Calculated properties

G0W0@ωB97X-D3(BJ)//ωB97X-D3(BJ) run on gaseous Cu(acac)(thf), name: (acetylacetonato)(tetrahydrofuran)copper (remark: not checked against measurements) finished: binding energy of the occupied level numbered 19 from the HOMO, degenerate sets counted once = 15.3 eV, binding energy of the occupied level numbered 20 from the HOMO, degenerate sets counted once = 15.5 eV, binding energy of the occupied level numbered 21 from the HOMO, degenerate sets counted once = 15.6 eV, binding energy of the occupied level numbered 22 from the HOMO, degenerate sets counted once = 15.6 eV, binding energy of the occupied level numbered 23 from the HOMO, degenerate sets counted once = 16.6 eV, binding energy of the occupied level numbered 24 from the HOMO, degenerate sets counted once = 17.7 eV
HSE06 on r²SCAN+rVV10 geometries run on a free-standing (010) film of 6 cation layers cut from polar orthorhombic (Pca21) ZrO2, polar axis c, with 4 H2O taken up on each face per 27 Å² cell (remark: the same calculation in r2SCAN+rVV10 missed its lab check; the bare film is only metastable) finished: energy of adsorption on the initially bare film, per H2O (negative when energetically favoured) = -1.007 eV